Relaxed structures from a DFT study of the reaction WCl5 → WCl4* + Cl* (dissociative adsorption) on bare α-Al2O3(0001)

They can include metastable forms, forms that only their symmetry keeps from distorting, and reference structures, such as a clean host or a free molecule. Many lattices were held, and may come from another functional. Learned potentials proposed many of the starting structures, and made any amorphous part.

A slab (56 Al, 5 Cl, 84 O and 1 W atoms, net moment 1 μB), relaxed in r2SCAN+rVV10 with the first 35 atoms held:
146
Lattice="12.5758 0 0 -6.2879 10.891 0 0 0 25" pbc="T T F"
Al 0.001 0 6
Al 8.085 1.556 6
Al 3.594 3.112 6
Al -0.897 4.668 6
Al 7.187 6.224 6
Al 2.696 7.78 6
Al -1.796 9.335 6
O 11.002 0.59 6.137
O 1.299 1.069 6.137
O 3.871 1.453 6.137
O 6.511 2.146 6.137
O 9.383 2.625 6.137
O -0.621 3.009 6.137
O 2.019 3.702 6.137
O 4.892 4.181 6.137
O 7.464 4.565 6.137
O -2.472 5.258 6.137
O 0.401 5.737 6.137
O 2.972 6.121 6.137
O 5.612 6.814 6.137
O -4.091 7.293 6.137
O -1.519 7.677 6.137
O 1.121 8.369 6.137
O 3.994 8.848 6.137
O 6.565 9.233 6.137
O -3.37 9.925 6.137
O -0.498 10.404 6.137
O 2.074 10.789 6.137
Al 5.391 1.038 7.002
Al 0.899 2.594 7.002
Al 8.984 4.149 7.002
Al 4.492 5.705 7.002
Al 0.001 7.261 7.002
Al -4.491 8.817 7.002
Al 3.594 10.373 7.002
Al 2.698 0.518 7.279
Al 10.779 2.074 7.278
Al 6.288 3.633 7.28
Al 1.801 5.188 7.278
Al -2.697 6.745 7.281
Al 5.389 8.298 7.284
Al 0.898 9.85 7.28
O 4.278 0.058 8.279
O 6.791 0.547 8.277
O 9.594 0.932 8.286
O -0.214 1.624 8.285
O 2.3 2.111 8.278
O 5.108 2.485 8.269
O 7.879 3.172 8.289
O 10.381 3.671 8.289
O 0.615 4.047 8.271
O 3.384 4.731 8.267
O 5.893 5.231 8.27
O 8.701 5.602 8.281
O -1.12 6.292 8.279
O 1.396 6.783 8.274
O 4.203 7.153 8.268
O 6.971 7.848 8.282
O -3.096 8.342 8.281
O -0.294 8.71 8.28
O 2.475 9.405 8.284
O 4.994 9.904 8.284
O -4.775 10.274 8.283
Al 0.01 0.002 9.164
Al 8.073 1.541 9.163
Al 3.606 3.116 9.16
Al -0.893 4.687 9.152
Al 7.181 6.224 9.172
Al 2.695 7.774 9.167
Al -1.802 9.331 9.179
Al 5.387 1.026 9.577
Al 0.937 2.606 9.583
Al 8.97 4.164 9.599
Al 4.491 5.712 9.58
Al -0.002 7.269 9.587
Al -4.499 8.814 9.588
Al 3.585 10.348 9.612
O 6.694 2.015 10.442
O -0.603 3.252 10.429
O 2.222 3.604 10.438
O 7.457 4.787 10.442
O 3.811 8.723 10.434
O 8.404 0.138 10.52
O 11.167 0.504 10.476
O 1.064 0.994 10.505
O 3.88 1.656 10.45
O 9.225 2.485 10.486
O 4.718 4.084 10.455
O -2.291 5.115 10.503
O 0.209 5.638 10.464
O 2.974 6.32 10.462
O 5.783 6.708 10.471
O 8.298 7.196 10.475
O -1.523 7.879 10.481
O 1.29 8.259 10.457
O 6.558 9.46 10.473
O -3.211 9.818 10.481
O -0.679 10.305 10.485
Al 10.838 2.125 11.196
Al 6.298 3.629 11.429
Al 2.681 0.529 11.467
Al 1.8 5.17 11.459
Al -2.711 6.731 11.492
Al 5.359 8.32 11.477
Al 0.916 9.845 11.489
Al 3.606 3.114 11.722
Al -0.885 4.679 11.739
Al 7.178 6.232 11.745
Al 2.685 7.786 11.732
Al 8.083 1.533 11.755
Al -1.8 9.328 11.76
Al 6.234 10.885 11.758
O 7.703 3.081 12.487
O 2.31 9.329 12.536
O 6.979 0.452 12.638
O -0.498 1.646 12.65
O 2.491 2.005 12.559
O 5.127 2.69 12.586
O 10.46 3.473 12.643
O 0.619 4.183 12.562
O 3.197 4.627 12.611
O 6.07 5.111 12.616
O 8.696 5.794 12.616
O -1.299 6.173 12.628
O 1.565 6.656 12.598
O 4.203 7.365 12.605
O 6.774 7.769 12.606
O -2.939 8.231 12.624
O -0.281 8.909 12.626
O 5.097 9.828 12.598
O -4.815 10.51 12.63
O -2.203 10.858 12.617
Al 5.39 1.032 12.765
Al 4.491 5.708 12.781
Al 0 7.252 12.812
Al -4.51 8.845 12.78
Al 1.004 2.599 13.089
Al 8.848 4.177 13.102
O 9.686 1.081 13.185
Al 3.579 10.089 13.404
W 10.867 2.224 14.307
Cl 0.701 1.812 15.123
Cl 8.724 3.315 15.14
Cl -1.007 4.287 15.196
Cl 3.476 9.232 15.362
Cl 10.565 1.115 16.24

A slab (56 Al, 5 Cl, 84 O and 1 W atoms, net moment 1 μB), relaxed in r2SCAN+rVV10 with the first 35 atoms held:
146
Lattice="12.5758 0 0 -6.2879 10.891 0 0 0 25" pbc="T T F"
Al 0.001 0 6
Al 8.085 1.556 6
Al 3.594 3.112 6
Al -0.897 4.668 6
Al 7.187 6.224 6
Al 2.696 7.78 6
Al -1.796 9.335 6
O 11.002 0.59 6.137
O 1.299 1.069 6.137
O 3.871 1.453 6.137
O 6.511 2.146 6.137
O 9.383 2.625 6.137
O -0.621 3.009 6.137
O 2.019 3.702 6.137
O 4.892 4.181 6.137
O 7.464 4.565 6.137
O -2.472 5.258 6.137
O 0.401 5.737 6.137
O 2.972 6.121 6.137
O 5.612 6.814 6.137
O -4.091 7.293 6.137
O -1.519 7.677 6.137
O 1.121 8.369 6.137
O 3.994 8.848 6.137
O 6.565 9.233 6.137
O -3.37 9.925 6.137
O -0.498 10.404 6.137
O 2.074 10.789 6.137
Al 5.391 1.038 7.002
Al 0.899 2.594 7.002
Al 8.984 4.149 7.002
Al 4.492 5.705 7.002
Al 0.001 7.261 7.002
Al -4.491 8.817 7.002
Al 3.594 10.373 7.002
Al 2.698 0.52 7.283
Al 10.779 2.072 7.271
Al 6.288 3.631 7.282
Al 1.803 5.19 7.283
Al -2.697 6.746 7.282
Al 5.389 8.297 7.28
Al 0.9 9.854 7.28
O 4.275 0.064 8.287
O 6.781 0.561 8.267
O 9.594 0.931 8.259
O -0.211 1.628 8.279
O 2.302 2.121 8.28
O 5.099 2.493 8.281
O 7.867 3.182 8.27
O 10.384 3.684 8.267
O 0.612 4.044 8.282
O 3.378 4.735 8.279
O 5.889 5.232 8.276
O 8.707 5.605 8.296
O -1.119 6.294 8.285
O 1.4 6.791 8.286
O 4.205 7.151 8.279
O 6.978 7.839 8.286
O -3.086 8.339 8.289
O -0.288 8.714 8.29
O 2.479 9.39 8.277
O 4.999 9.879 8.256
O -4.768 10.26 8.273
Al 8.081 1.552 9.142
Al -0.902 4.673 9.117
Al -6.275 10.871 9.147
Al 3.595 3.123 9.179
Al 7.178 6.222 9.178
Al 2.705 7.772 9.194
Al -1.798 9.341 9.19
Al 5.388 1.041 9.583
Al 0.918 2.588 9.597
Al 8.966 4.17 9.607
Al 4.493 5.719 9.583
Al 0.014 7.296 9.59
Al -4.484 8.808 9.592
Al 3.571 10.337 9.579
O 8.357 0.129 10.426
O 11.208 0.428 10.361
O 1.116 0.961 10.449
O 9.223 2.547 10.41
O 0.245 5.656 10.442
O 3.878 1.672 10.481
O 6.688 2.052 10.452
O -0.67 3.247 10.468
O 2.197 3.608 10.466
O 4.705 4.105 10.486
O 7.451 4.798 10.454
O -2.287 5.11 10.549
O 2.989 6.334 10.489
O 5.781 6.708 10.495
O 8.314 7.191 10.497
O -1.501 7.875 10.504
O 1.309 8.281 10.498
O 3.81 8.737 10.46
O 6.59 9.435 10.484
O -3.196 9.81 10.494
O -0.679 10.317 10.49
Al 10.788 1.938 11.202
Al 6.294 3.643 11.447
Al 2.683 0.542 11.484
Al 1.827 5.201 11.481
Al -2.709 6.723 11.526
Al 5.375 8.34 11.5
Al 0.943 9.891 11.499
Al -0.804 4.758 11.633
Al -0.004 0.021 11.74
Al 8.104 1.599 11.704
Al 7.192 6.237 11.75
Al 3.572 3.115 11.766
Al 2.709 7.853 11.795
Al -1.783 9.342 11.768
O 9.663 1.216 12.438
O -0.451 1.622 12.473
O 6.993 0.493 12.611
O 2.428 2.027 12.614
O 5.113 2.712 12.611
O 7.704 3.111 12.552
O 0.573 4.231 12.597
O 3.19 4.649 12.633
O -1.286 6.154 12.636
O 1.572 6.696 12.62
O 4.221 7.381 12.64
O 6.79 7.767 12.624
O -2.911 8.229 12.642
O -0.257 8.933 12.644
O 2.372 9.41 12.638
O 5.131 9.851 12.598
O -4.783 10.508 12.635
O -2.193 10.876 12.624
Al 5.403 1.053 12.75
O 6.091 5.12 12.651
Al 4.502 5.718 12.731
O 8.699 5.777 12.653
Al -0.006 7.27 12.82
Al -4.489 8.844 12.754
Al 0.863 2.588 13.014
Al 3.624 10.529 13.106
Al 8.601 4.256 13.416
O 10.296 3.545 13.73
Cl 10.064 0.611 15.234
Cl 0.434 2.384 15.301
W 10.74 3.131 15.417
Cl 8.326 4.022 15.618
Cl -1.037 5.209 15.922
Cl 10.408 2.659 17.627

A slab (56 Al, 5 Cl, 84 O and 1 W atoms, net moment 1 μB), relaxed in r2SCAN+rVV10 with the first 35 atoms held:
146
Lattice="12.5758 0 0 -6.2879 10.891 0 0 0 25" pbc="T T F"
Al 0.001 0 6
Al 8.085 1.556 6
Al 3.594 3.112 6
Al -0.897 4.668 6
Al 7.187 6.224 6
Al 2.696 7.78 6
Al -1.796 9.335 6
O 11.002 0.59 6.137
O 1.299 1.069 6.137
O 3.871 1.453 6.137
O 6.511 2.146 6.137
O 9.383 2.625 6.137
O -0.621 3.009 6.137
O 2.019 3.702 6.137
O 4.892 4.181 6.137
O 7.464 4.565 6.137
O -2.472 5.258 6.137
O 0.401 5.737 6.137
O 2.972 6.121 6.137
O 5.612 6.814 6.137
O -4.091 7.293 6.137
O -1.519 7.677 6.137
O 1.121 8.369 6.137
O 3.994 8.848 6.137
O 6.565 9.233 6.137
O -3.37 9.925 6.137
O -0.498 10.404 6.137
O 2.074 10.789 6.137
Al 5.391 1.038 7.002
Al 0.899 2.594 7.002
Al 8.984 4.149 7.002
Al 4.492 5.705 7.002
Al 0.001 7.261 7.002
Al -4.491 8.817 7.002
Al 3.594 10.373 7.002
Al 2.696 0.519 7.286
Al 10.784 2.079 7.281
Al 6.286 3.636 7.277
Al 1.797 5.185 7.279
Al -2.696 6.74 7.283
Al 5.394 8.299 7.285
Al 0.899 9.852 7.273
O 4.28 0.061 8.287
O 6.788 0.559 8.264
O 9.594 0.921 8.272
O -0.212 1.621 8.279
O 2.296 2.12 8.274
O 5.108 2.488 8.284
O 7.859 3.184 8.265
O 10.386 3.681 8.271
O 0.61 4.044 8.281
O 3.377 4.732 8.277
O 5.889 5.235 8.276
O 8.697 5.608 8.283
O -1.11 6.287 8.277
O 1.404 6.775 8.267
O 4.211 7.154 8.273
O 6.978 7.845 8.292
O -3.089 8.339 8.29
O -0.285 8.71 8.278
O 2.48 9.401 8.287
O 4.999 9.896 8.282
O -4.772 10.27 8.29
Al 8.078 1.566 9.098
Al 0.005 0.007 9.182
Al 3.59 3.114 9.165
Al -0.899 4.663 9.185
Al 7.181 6.224 9.19
Al 2.71 7.763 9.158
Al -1.792 9.327 9.175
Al 5.373 1.049 9.607
Al 0.898 2.6 9.581
Al 8.989 4.183 9.602
Al 4.5 5.708 9.583
Al -0.016 7.227 9.563
Al -4.482 8.817 9.594
Al 3.612 10.372 9.598
O 9.231 2.521 10.377
O 7.457 4.789 10.45
O 1.312 8.21 10.412
O 8.31 0.125 10.469
O 11.188 0.49 10.462
O 1.119 0.99 10.491
O 3.856 1.679 10.452
O 6.692 1.997 10.49
O -0.608 3.22 10.481
O 2.186 3.597 10.481
O 4.709 4.088 10.461
O -2.276 5.168 10.466
O 0.218 5.64 10.475
O 2.994 6.332 10.48
O 5.785 6.708 10.49
O 8.316 7.204 10.511
O -1.485 7.9 10.491
O 3.808 8.744 10.46
O 6.586 9.447 10.489
O -3.172 9.828 10.491
O -0.649 10.322 10.47
Al 0.927 9.738 11.252
Al 2.715 0.541 11.473
Al 10.789 2.091 11.47
Al 6.281 3.631 11.465
Al 1.785 5.208 11.478
Al -2.69 6.728 11.516
Al 5.397 8.311 11.488
Al 8.173 1.674 11.588
Al 3.595 3.133 11.726
Al 12.568 0.005 11.766
Al -0.93 4.677 11.777
Al 7.219 6.195 11.786
Al 2.722 7.811 11.753
Al -1.772 9.391 11.767
O 9.55 1.136 12.544
O 7.689 3.085 12.496
O 2.266 9.407 12.52
O 4.157 0.027 12.629
O -0.407 1.534 12.631
O 2.496 2.02 12.646
O 5.107 2.708 12.581
O 10.507 3.566 12.599
O 0.612 4.265 12.623
O 3.189 4.657 12.608
O 6.062 5.113 12.627
O -1.273 6.227 12.639
O 1.573 6.723 12.608
O 4.213 7.392 12.645
O 6.803 7.747 12.63
O -2.882 8.252 12.638
O -0.208 9.012 12.573
O 5.136 9.804 12.614
O -4.751 10.486 12.619
Al 0.902 2.604 12.742
O 8.725 5.731 12.659
Al 4.492 5.724 12.751
Al 0.004 7.328 12.781
Al -4.474 8.821 12.753
Al 3.583 10.405 13.004
Al 8.946 4.072 13.139
Al 5.085 1.23 13.402
O 6.873 0.778 13.695
Cl 8.52 3.117 15.262
Cl 3.37 10.757 15.306
W 7.441 0.754 15.402
Cl 5.011 1.554 15.609
Cl 0.428 9.519 15.828
Cl 7.479 1.268 17.626

A slab (56 Al, 5 Cl, 84 O and 1 W atoms, net moment 1 μB), relaxed in r2SCAN+rVV10 with the first 35 atoms held:
146
Lattice="12.5758 0 0 -6.2879 10.891 0 0 0 25" pbc="T T F"
Al 0.001 0 6
Al 8.085 1.556 6
Al 3.594 3.112 6
Al -0.897 4.668 6
Al 7.187 6.224 6
Al 2.696 7.78 6
Al -1.796 9.335 6
O 11.002 0.59 6.137
O 1.299 1.069 6.137
O 3.871 1.453 6.137
O 6.511 2.146 6.137
O 9.383 2.625 6.137
O -0.621 3.009 6.137
O 2.019 3.702 6.137
O 4.892 4.181 6.137
O 7.464 4.565 6.137
O -2.472 5.258 6.137
O 0.401 5.737 6.137
O 2.972 6.121 6.137
O 5.612 6.814 6.137
O -4.091 7.293 6.137
O -1.519 7.677 6.137
O 1.121 8.369 6.137
O 3.994 8.848 6.137
O 6.565 9.233 6.137
O -3.37 9.925 6.137
O -0.498 10.404 6.137
O 2.074 10.789 6.137
Al 5.391 1.038 7.002
Al 0.899 2.594 7.002
Al 8.984 4.149 7.002
Al 4.492 5.705 7.002
Al 0.001 7.261 7.002
Al -4.491 8.817 7.002
Al 3.594 10.373 7.002
Al 2.698 0.519 7.279
Al 10.78 2.075 7.281
Al 6.288 3.632 7.278
Al 1.799 5.187 7.282
Al -2.695 6.743 7.281
Al 5.39 8.297 7.281
Al 0.899 9.851 7.28
O 4.282 0.057 8.28
O 6.794 0.549 8.275
O 9.596 0.929 8.283
O -0.214 1.623 8.285
O 2.295 2.11 8.279
O 5.104 2.486 8.268
O 7.873 3.175 8.278
O 10.382 3.673 8.284
O 0.608 4.043 8.284
O 3.381 4.732 8.268
O 5.89 5.233 8.268
O 8.704 5.604 8.281
O -1.118 6.288 8.285
O 1.398 6.783 8.282
O 4.202 7.156 8.271
O 6.975 7.846 8.278
O -3.09 8.342 8.282
O -0.287 8.709 8.282
O 2.477 9.403 8.284
O 4.995 9.9 8.282
O -4.77 10.275 8.279
Al 0.012 0.001 9.158
Al 8.078 1.551 9.157
Al 3.596 3.113 9.16
Al -0.903 4.676 9.169
Al 7.184 6.225 9.168
Al 2.697 7.778 9.174
Al -1.793 9.331 9.18
Al 5.389 1.028 9.574
Al 0.912 2.606 9.6
Al 8.971 4.161 9.597
Al 4.49 5.712 9.574
Al 0.003 7.261 9.589
Al -4.485 8.815 9.582
Al 3.594 10.357 9.598
O 6.69 2.018 10.436
O 2.22 3.601 10.438
O 7.454 4.799 10.432
O 3.806 8.732 10.445
O 8.409 0.128 10.519
O 11.184 0.504 10.467
O 1.077 0.994 10.51
O 3.883 1.657 10.453
O 9.212 2.507 10.454
O -0.637 3.219 10.474
O 4.714 4.089 10.453
O -2.294 5.106 10.516
O 0.212 5.629 10.47
O 2.982 6.324 10.473
O 5.782 6.711 10.467
O 8.307 7.198 10.475
O -1.511 7.88 10.482
O 1.296 8.26 10.478
O 6.58 9.456 10.454
O -3.199 9.818 10.482
O -0.671 10.308 10.486
Al 10.769 2.078 11.301
Al 6.292 3.641 11.417
Al 2.698 0.531 11.472
Al 1.801 5.165 11.463
Al -2.7 6.726 11.491
Al 5.378 8.312 11.452
Al 0.919 9.855 11.495
Al 12.564 0.004 11.734
Al 8.091 1.569 11.736
Al 3.603 3.115 11.725
Al 7.189 6.23 11.743
Al -0.879 4.654 11.758
Al 2.696 7.787 11.751
Al -1.79 9.331 11.761
O 7.693 3.116 12.462
O 5.134 9.812 12.528
O 6.995 0.468 12.635
O 2.496 2.004 12.571
O 5.129 2.698 12.583
O 0.64 4.173 12.562
O 3.201 4.63 12.612
O 6.071 5.119 12.608
O 8.702 5.798 12.622
O -1.292 6.175 12.612
O 1.573 6.659 12.61
O 4.215 7.374 12.62
O 6.784 7.767 12.6
O -2.922 8.23 12.624
O -0.268 8.916 12.63
O 2.316 9.322 12.608
O -4.794 10.504 12.626
O -2.188 10.861 12.619
O -0.485 1.631 12.724
O 10.488 3.494 12.733
Al 5.402 1.042 12.755
O 9.69 1.203 12.778
Al 4.494 5.711 12.755
Al 0.002 7.253 12.786
Al -4.495 8.838 12.764
Al 1.009 2.592 13.116
Al 8.855 4.178 13.098
Al 3.604 10.322 13.092
W 10.887 2.235 14.421
Cl 8.709 3.202 15.09
Cl -0.958 4.382 15.094
Cl 0.704 1.786 15.162
Cl 4.064 10.737 15.177
Cl 10.823 2.114 16.845

A slab (56 Al, 5 Cl, 84 O and 1 W atoms, net moment 1 μB), relaxed in r2SCAN+rVV10 with the first 35 atoms held:
146
Lattice="12.5758 0 0 -6.2879 10.891 0 0 0 25" pbc="T T F"
Al 0.001 0 6
Al 8.085 1.556 6
Al 3.594 3.112 6
Al -0.897 4.668 6
Al 7.187 6.224 6
Al 2.696 7.78 6
Al -1.796 9.335 6
O 11.002 0.59 6.137
O 1.299 1.069 6.137
O 3.871 1.453 6.137
O 6.511 2.146 6.137
O 9.383 2.625 6.137
O -0.621 3.009 6.137
O 2.019 3.702 6.137
O 4.892 4.181 6.137
O 7.464 4.565 6.137
O -2.472 5.258 6.137
O 0.401 5.737 6.137
O 2.972 6.121 6.137
O 5.612 6.814 6.137
O -4.091 7.293 6.137
O -1.519 7.677 6.137
O 1.121 8.369 6.137
O 3.994 8.848 6.137
O 6.565 9.233 6.137
O -3.37 9.925 6.137
O -0.498 10.404 6.137
O 2.074 10.788 6.137
Al 5.39 1.038 7.002
Al 0.899 2.594 7.002
Al 8.984 4.149 7.002
Al 4.492 5.705 7.002
Al 0.001 7.261 7.002
Al -4.49 8.817 7.002
Al 3.594 10.373 7.002
Al 2.697 0.52 7.282
Al 10.781 2.075 7.281
Al 6.288 3.632 7.28
Al 1.8 5.187 7.278
Al -2.696 6.744 7.28
Al 5.39 8.297 7.283
Al 0.898 9.852 7.279
O 4.28 0.062 8.282
O 6.793 0.552 8.279
O 9.599 0.931 8.285
O -0.211 1.621 8.284
O 2.299 2.109 8.28
O 5.106 2.485 8.277
O 7.874 3.173 8.282
O 10.381 3.674 8.282
O 0.611 4.042 8.278
O 3.385 4.73 8.268
O 5.894 5.231 8.271
O 8.703 5.602 8.285
O -1.124 6.289 8.276
O 1.399 6.785 8.269
O 4.206 7.154 8.268
O 6.973 7.846 8.282
O -3.092 8.342 8.282
O -0.293 8.711 8.28
O 2.478 9.405 8.28
O 4.996 9.901 8.284
O -4.773 10.272 8.285
Al 0.011 0.002 9.168
Al 8.081 1.548 9.158
Al 3.597 3.114 9.167
Al -0.898 4.677 9.157
Al 7.185 6.224 9.174
Al 2.696 7.778 9.16
Al -1.8 9.336 9.18
Al 5.387 1.034 9.582
Al 0.916 2.599 9.597
Al 8.97 4.159 9.598
Al 4.499 5.704 9.574
Al -0.006 7.267 9.574
Al -4.491 8.815 9.589
Al 3.598 10.355 9.6
O 2.227 3.594 10.431
O 7.457 4.787 10.444
O 0.2 5.645 10.437
O 3.806 8.726 10.438
O 8.408 0.129 10.51
O 11.193 0.5 10.472
O 1.08 0.991 10.515
O 3.879 1.655 10.474
O 6.698 2.024 10.454
O 9.219 2.512 10.468
O -0.638 3.217 10.454
O 4.719 4.085 10.466
O -2.295 5.102 10.52
O 2.982 6.322 10.453
O 5.783 6.705 10.473
O 8.303 7.196 10.478
O -1.515 7.875 10.486
O 1.291 8.258 10.453
O 6.567 9.45 10.47
O -3.197 9.817 10.481
O -0.675 10.309 10.481
Al 10.79 2.082 11.299
Al 1.806 5.179 11.418
Al 2.686 0.532 11.49
Al 6.307 3.636 11.453
Al -2.703 6.725 11.494
Al 5.37 8.306 11.462
Al 0.909 9.848 11.472
Al 8.096 1.568 11.734
Al 3.6 3.107 11.742
Al -0.888 4.658 11.737
Al 2.694 7.773 11.724
Al 7.193 6.22 11.75
Al -1.801 9.333 11.76
Al 6.269 10.882 11.757
O 7.729 3.098 12.528
O 0.651 4.227 12.463
O 7.003 0.459 12.626
O 2.469 2.013 12.62
O 5.133 2.69 12.6
O 3.195 4.631 12.607
O 6.075 5.112 12.62
O 8.712 5.782 12.607
O -1.294 6.157 12.635
O 1.571 6.658 12.583
O 4.206 7.363 12.612
O 6.778 7.757 12.61
O -2.923 8.223 12.63
O -0.278 8.913 12.618
O 2.286 9.287 12.57
O 5.091 9.808 12.56
O -4.784 10.48 12.611
O -2.189 10.864 12.624
O 9.742 1.163 12.723
O -0.421 1.619 12.731
Al 5.411 1.033 12.766
O 10.572 3.455 12.786
Al 4.495 5.702 12.755
Al 0 7.249 12.753
Al -4.498 8.82 12.788
Al 0.99 2.689 13.096
Al 8.934 4.168 13.097
Al 3.539 10.28 13.116
W 10.863 1.905 14.419
Cl 12.349 0.189 15.093
Cl 0.226 3.293 15.092
Cl 9.273 0.062 15.16
Cl 9.06 3.567 15.182
Cl 10.792 2.02 16.842

A slab (56 Al, 5 Cl, 84 O and 1 W atoms, net moment 1 μB), relaxed in r2SCAN+rVV10 with the first 35 atoms held:
146
Lattice="12.5758 0 0 -6.2879 10.891 0 0 0 25" pbc="T T F"
Al 0.001 0 6
Al 8.085 1.556 6
Al 3.594 3.112 6
Al -0.897 4.668 6
Al 7.187 6.224 6
Al 2.696 7.78 6
Al -1.796 9.335 6
O 11.002 0.59 6.137
O 1.299 1.069 6.137
O 3.871 1.453 6.137
O 6.511 2.146 6.137
O 9.383 2.625 6.137
O -0.621 3.009 6.137
O 2.019 3.702 6.137
O 4.892 4.181 6.137
O 7.464 4.565 6.137
O -2.472 5.258 6.137
O 0.401 5.737 6.137
O 2.972 6.121 6.137
O 5.612 6.814 6.137
O -4.091 7.293 6.137
O -1.519 7.677 6.137
O 1.121 8.369 6.137
O 3.994 8.848 6.137
O 6.565 9.233 6.137
O -3.37 9.925 6.137
O -0.498 10.404 6.137
O 2.074 10.789 6.137
Al 5.391 1.038 7.002
Al 0.899 2.594 7.002
Al 8.984 4.149 7.002
Al 4.492 5.705 7.002
Al 0.001 7.261 7.002
Al -4.491 8.817 7.002
Al 3.594 10.373 7.002
Al 2.695 0.516 7.271
Al 10.779 2.076 7.282
Al 6.294 3.634 7.283
Al 1.795 5.19 7.282
Al -2.696 6.741 7.279
Al 5.391 8.298 7.281
Al 0.901 9.856 7.283
O 4.281 0.072 8.279
O 6.794 0.565 8.28
O 9.591 0.937 8.281
O -0.217 1.626 8.269
O 2.299 2.128 8.267
O 5.104 2.488 8.282
O 7.87 3.18 8.279
O 10.381 3.676 8.276
O 0.623 4.049 8.296
O 3.372 4.738 8.285
O 5.891 5.236 8.286
O 8.697 5.596 8.279
O -1.106 6.283 8.286
O 1.406 6.784 8.289
O 4.203 7.159 8.29
O 6.97 7.834 8.277
O -3.085 8.324 8.256
O -0.277 8.704 8.273
O 2.479 9.4 8.287
O 4.985 9.896 8.267
O -4.778 10.266 8.259
Al 3.589 3.117 9.117
Al -1.784 9.315 9.147
Al 6.285 10.887 9.141
Al 8.086 1.567 9.179
Al -0.906 4.666 9.178
Al 7.196 6.216 9.194
Al 2.693 7.785 9.19
Al 5.409 1.033 9.597
Al 0.882 2.614 9.607
Al 8.984 4.163 9.583
Al 4.505 5.74 9.59
Al 0.008 7.253 9.591
Al -4.513 8.781 9.579
Al 3.591 10.377 9.583
O 1.139 0.991 10.41
O 4.736 4.1 10.442
O 6.56 9.464 10.426
O -3.164 9.763 10.362
O -0.681 10.296 10.449
O 8.369 0.116 10.481
O 11.18 0.496 10.451
O 3.822 1.691 10.468
O 6.689 2.052 10.466
O 9.197 2.549 10.486
O -0.632 3.242 10.453
O 2.205 3.555 10.549
O 7.481 4.778 10.489
O -2.303 5.152 10.495
O 0.23 5.636 10.496
O 2.99 6.32 10.503
O 5.801 6.726 10.499
O 8.302 7.181 10.46
O -1.495 7.878 10.484
O 1.296 8.255 10.493
O 3.813 8.762 10.49
Al 2.704 0.383 11.202
Al 10.786 2.087 11.448
Al 6.319 3.645 11.481
Al 1.784 5.168 11.525
Al -2.709 6.784 11.501
Al 5.435 8.335 11.5
Al 0.887 9.876 11.484
Al 3.688 3.202 11.634
Al 0.02 0.042 11.703
Al -0.89 4.68 11.749
Al -1.8 9.355 11.741
Al 8.064 1.559 11.765
Al 7.201 6.296 11.796
Al 2.709 7.787 11.769
O -4.709 10.55 12.437
O 4.041 0.066 12.473
O 6.92 0.471 12.613
O 9.605 1.156 12.611
O -0.378 1.555 12.551
O 5.066 2.675 12.597
O 7.682 3.092 12.633
O 3.207 4.6 12.634
O 6.064 5.141 12.621
O 8.714 5.824 12.64
O -1.294 6.21 12.624
O 1.581 6.673 12.642
O 4.235 7.378 12.645
O 6.864 7.855 12.64
O -2.953 8.294 12.6
O -0.292 8.951 12.635
O 2.298 9.321 12.625
O 5.196 9.829 12.611
O -1.991 3.564 12.651
O 0.617 4.222 12.651
Al 8.996 4.161 12.73
Al 3.606 10.388 12.748
Al 4.486 5.715 12.823
Al 0.002 7.286 12.754
Al 5.356 1.032 13.013
Al -4.459 8.974 13.106
Al 0.527 2.698 13.409
O 2.224 1.993 13.713
Cl -4.3 9.961 15.233
Cl 4.937 0.829 15.298
W 2.668 1.581 15.403
Cl 0.262 2.465 15.611
Cl 3.471 3.662 15.892
Cl 2.345 1.121 17.617
